DFT results

RPBE//rev-vdW-DF2 run on surface-bound CH3C on the (10-11) facet of ruthenium, A = 0.93 nm² (remark: a forced packing, past saturation) finished: mean formation energy per adsorbate (11.9 per nm², against CH4(g) and H2(g)) = 2.73 eV
PBEsol + dilute-defect thermodynamics run on scandium trialuminide in #221, 0.2 at.% Al-rich (remark: the same calculation in r2SCAN missed its lab check on diffusion in compounds) finished: effective activation energy at 300 °C of diffusion by the Al vacancy, formation plus migration = 2.69 eV, effective activation energy at 300 °C of diffusion by the Al antisite-vacancy pair, formation plus migration = 3.29 eV, effective activation energy at 300 °C of diffusion by the Sc antisite-vacancy pair, formation plus migration = 6.08 eV, effective activation energy at 300 °C of diffusion by the Sc interstitial, formation plus migration = 6.34 eV
r2SCAN run on amorphous In-Ga-Zn-O (In:Ga:Zn = 2:1:2), Zn atom (bonded to 4 O; 3.98 Å from the defect) at an O vacancy holding two H (charge +2; as one H on metal and a hydroxyl; the missing O was bonded to 3 In and 1 Ga; nearest metals Ga at 1.8 Å, In at 2.3 Å, In at 2.5 Å, In at 2.5 Å and Ga at 3.6 Å) (remark: such values missed their lab check; a learned potential made the glass) finished: quadrupole coupling C_Q of ⁶⁷Zn = 22.6 MHz, field-gradient asymmetry η = 0.71
HSE06 run on interstitial O in amorphous In-Zn oxide (In:Zn = 1:2), at a site where it rests at charge 0 as a peroxide ion, with O bonded to Zn at 2.05 Å, Zn at 2.05 Å, Zn at 2.09 Å, and O bonded to Zn at 2.04 Å, In at 2.19 Å, Fermi level at the conduction band minimum, against ½O2 (remark: a learned potential made the glass; not checked against measurements, and a related check on crystals missed; one site in one model) finished: formation energy (charge 0) = 0.77 eV, formation energy (charge -2) = -0.47 eV
HSE06-D3(BJ)//r2SCAN+rVV10 run on fluorinated w-ZnO(10-10) (11.9 F/nm²), ligand transfer F* + HCOOH → HCOO* + HF, which hands HCOO to a top Zn atom (originally bonded to 4 F and 1 O), cell area 1.34 nm² (remark: not checked against measurements; the surface is metastable, as it has a lower form) finished: adsorption energy before reaction (negative if bound) = -1.02 eV, reaction energy (from the separated reactants to the separated products) = -0.17 eV, reaction energy (from the separated reactants to the adsorbed products, before desorption) = -0.52 eV, desorption energy of the gaseous product = 0.35 eV
PBEsol on r2SCAN geometries run on ruthenium aluminide in #221, Mo diffusing by the vacancy mechanism, occupying the Al lattice site, associated with a missing Al atom (remark: not checked against measurements; the vacancy wasn't relaxed in its final electronic state) finished: solute-vacancy binding energy (positive if they attract) = -0.01 eV
optB88-vdW//rev-vdW-DF2 run on CH3NC adsorbed on the Mo (321) facet (remark: the same calculation in rev-vdW-DF2 missed its lab check) finished: formation energy (against CH4(g), NH3(g) and H2(g)) = 1.09 eV
LDA run on wurtzite-structure AlN alloyed with Sc at 25% cation-site occupancy, Sc atoms filling entire columns along c, variable-cell relaxation to zero stress, Al36Sc12N48 supercell (remark: the same calculation in r2SCAN+rVV10 missed its lab check) finished: electromechanical coupling kt² = 18.0 %
DD-r2SCAN run on diamond cubic silicon, (N_Si–N_Si) defect complex, minimum-energy configuration at every charge state finished: lowest principal value of the elastic dipole (positive if it expands the crystal) (charge 0) = -35.5 eV, middle principal value of the elastic dipole (positive if it expands the crystal) (charge 0) = -35.5 eV, highest principal value of the elastic dipole (positive if it expands the crystal) (charge 0) = -2.5 eV
PBEsol run on polar orthorhombic (Pca21) HfO2 with Sc on 6.25% of the cation sites and compensating vacancies on 1.56% of the O sites, (111) film at -2% biaxial strain, one quasi-random Hf30Sc2O63 cell, single domain, axis 1 the long one and 3 along the polarization as counted from fluorite (remark: not checked against measurements) finished: elastic constant C11 = 421 GPa, elastic constant C22 = 400 GPa, elastic constant C33 = 396 GPa, elastic constant C23 = 142 GPa, elastic constant C13 = 141 GPa, elastic constant C12 = 179 GPa
r2SCAN run on H at an interstitial site in amorphous In-Ga-Zn oxide (In:Ga:Zn = 2:3:1 at. ratio) (remark: a learned potential made the glass; not checked against measurements; the RPA puts such levels lower in energy; some of its traps are shallow in r2SCAN, and may ionise in a larger cell) finished: standard deviation over samples of the transition level (+1/-1, between each charge's most stable site) = 0.18 eV
RPBE//r2SCAN+rVV10 run on (2×1) Ge(100) with Cl on every dimer atom, one each, etch step (*Ge)2(*GeCl)GeCl + HCl(g) → (*Ge)2GeCl2 + *GeHCl (HCl breaking the Ge-Ge dimer bond), cell area 1.28 nm² (remark: not checked against measurements) finished: adsorption energy before reaction (negative if bound) = 0.05 eV, reaction energy (from the separated reactants to the product) = 1.02 eV
rev-vdW-DF2 run on interstitial Li inside the layer in free-standing monolayer 2H-MoTe2 (remark: such values missed their lab check) finished: transition level above valence band (-1/-2) = 1.55 eV, transition level below conduction band (-1/-2) = -0.44 eV, transition level relative to the vacuum level (-1/-2) = -3.53 eV
B3LYP-D4/C-PCM with 12 explicit outer waters run on aqueous [Hf(C2H2O3)(OH)2(H2O)3], pentagonal bipyramidal, singlet, ligand bound by 1 alcohol O and 1 carboxyl O; ligand, in any protonation state: glycolate finished: mean bond length from Hf to the ligand's alcohol O = 2.077 Å, mean bond length from Hf to the ligand's carboxyl O = 2.209 Å, mean bond length from Hf to hydroxide = 2.075 Å, mean bond length from Hf to water = 2.293 Å, number of hydrogen bonds donated to the outer waters = 7, number of hydrogen bonds accepted from the outer waters = 7
r2SCAN run on H interstitial defect in a low-density amorphous InGaZnO4 network (5.24 g cm⁻³), H in a hydroxyl, charge state q = +1, hydroxyl O attached to Ga at 1.87 Å and to Zn at 2.00 Å, next O 1.93 Å from this H (remark: a learned potential made the glass; this method's wavenumbers just missed their lab check) finished: harmonic O-H stretch wavenumber = 3500 cm-1, O-H bond length = 0.977 Å, Bader charge of H = 0.61 e
HSE06 (relaxed in HSE06) run on H at an interstitial site in amorphous In-Ga-Zn oxide (In:Ga:Zn = 10:1:1 at. ratio), simulation cell of 177 atoms, sample ID 3 (remark: a learned potential made the glass; the activation energy is too high, to judge by measurements) finished: long-range migration barrier from the deepest site (charge +1) = 1.29 eV
scalar-relativistic ωB97M-V run on isolated system of one neutral aluminum atom and one neutral silicon atom, lowest-energy electronic solution found, vs. two non-interacting atoms (remark: not checked against measurements) finished: interaction energy (0.9 Å apart) = 72.29 eV, interaction energy (1 Å apart) = 49.34 eV, interaction energy (1.1 Å apart) = 34.59 eV, interaction energy (1.2 Å apart) = 24.54 eV, interaction energy (1.3 Å apart) = 17.26 eV, interaction energy (1.4 Å apart) = 11.62 eV
PBEsol + a wind-force scattering model run on scandium monosilicide in #63, exchange of a host Si atom with a neighboring Si vacancy, jump vector (0, -0.16, -0.5) in fractional coordinates, jump length 2.43 Å (remark: the same calculation in r2SCAN missed its lab check; not relaxed in its magnetic state; its sign is often wrong in transition metals) finished: electron-wind coefficient K, the wind's effective charge times the resistivity (negative if pushed along the electron flow) (current along the jump) = 125 μΩ cm
RPBE//rev-vdW-DF2 run on an adlayer of atomic Nb on Si-terminated NbSi2(10-12), 1.53 nm² cell (remark: not checked against measurements; the surface itself rearranges; lies above a mixture of thinner and denser layers in rev-vdW-DF2; may be far too high, as forms that rebuild the surface were set aside) finished: mean formation energy per adsorbate (3.9 per nm², against Nb(s)) = 0.13 eV, mean formation energy per adsorbate (9.1 per nm², against Nb(s)) = 0.24 eV, mean formation energy per adsorbate (10.4 per nm², against Nb(s)) = 0.27 eV, mean formation energy per adsorbate (14.3 per nm², against Nb(s)) = 0.26 eV
r2SCAN on r2SCAN+rVV10 geometries run on non-crystalline TiO2, one Ar atom, at the migration bottleneck of one glass model, inside a ring with 5 Ti and 5 O members, centred 1.62 Å from the nearest atom before gas insertion, tightest contact 2.44 Å from guest Ar to host O (remark: not checked against measurements; a learned potential made the glass; bonds of the glass change) finished: barrier to permeation (highest point of the easiest path through the glass, relative to the free gas) = 3.95 eV, barrier to diffusion (highest point of the easiest path through the glass, relative to the lowest site) = 3.25 eV
binary-encounter-Bethe (BEB) theory on Hartree-Fock orbitals with an ωB97M-V threshold run on gaseous IrOBr4, name: tetrabromooxoiridium (remark: not checked against measurements; its ionization threshold is unsure; Hartree-Fock's electronic state may differ from DFT's) finished: total electron-impact ionization cross section at 70 eV = 20.4 Å², total electron-impact ionization cross section at 100 eV = 19.5 Å², total electron-impact ionization cross section at 200 eV = 15.2 Å², total electron-impact ionization cross section at 500 eV = 8.81 Å², total electron-impact ionization cross section at 1000 eV = 5.32 Å²
ωB97M-V/SMD//B3LYP-D4 run on the aqueous cleavage of the Si-O bond of Si(OPO(OH)2)(OSiH3)2-OSiH3 (a cluster model of SiO2) by HF with H3O⁺, 3 further explicit waters, etchant at 1 mol/L, its parts already together, associative path (remark: this method missed its lab check) finished: Gibbs energy of the reactant complex relative to the separated reactants (25 °C) = 8.4 kJ/mol, Gibbs energy of the first transition state relative to the separated reactants (Si-F forms and H transfer, 25 °C) = 45.6 kJ/mol, Gibbs energy of the first intermediate relative to the separated reactants (adduct, 25 °C) = 18.7 kJ/mol, Gibbs energy of the second transition state relative to the separated reactants (H transfer, 25 °C) = 31.2 kJ/mol, Gibbs energy of the second intermediate relative to the separated reactants (adduct, 25 °C) = 18.3 kJ/mol, Gibbs energy of the third transition state relative to the separated reactants (Si-O breaks, 25 °C) = 22.7 kJ/mol
ωB97M-V/SMD//B3LYP-D4 run on first transition state in the aqueous cleavage of the Si-Si bond of SiH(OH)-SiH2 in the ring SiH(OH)(SiH2)3 (a cluster model of amorphous silicon) by water, 3 further explicit waters, in pure water, direct path with no adduct; at this point: Si-O forms, Si-Si breaks and H transfer finished: Si-Si Wiberg bond order (bond to the leaving group) = 0.24, intrinsic atomic orbital charge on the central Si = 1.09 e, intrinsic atomic orbital charge on the leaving Si = -0.31 e, Si-O Wiberg bond order (forming bond) = 0.56
optB88-vdW//rev-vdW-DF2 run on SiF3N(CH3)2(a) → N(CH3)2(a) + SiF3(a), CoSi(100), Co/Si termination (remark: not checked against measurements) finished: reaction energy (each species adsorbed separately) = -0.62 eV